{"compound": "Al₂PdLi", "space_group": "Fm-3m, cubic", "system": "manganese-for-lithium substitution (MnLi), 1 of 8 replaced", "method": "DFT (r2SCAN)", "density of states within about 0.4 eV of the Fermi energy [states/eV per atom]": 0.237}